Calculated properties

r²SCAN gives InGa4P2As3 [R3m] (-1.2% biaxial strain in the (0001) plane) a calculated band gap of 1.11 eV.

DD-r²SCANH gives HgF2 [P3m1] a calculated band gap of 3.77 eV.

GFN1-xTB (tight binding) gives Nb2PtS4Se2 [P3m1] a calculated band gap of 0.00 eV.

DFT-LDA gives HfZrMo3Cr [R3m] a calculated band gap of 0.00 eV.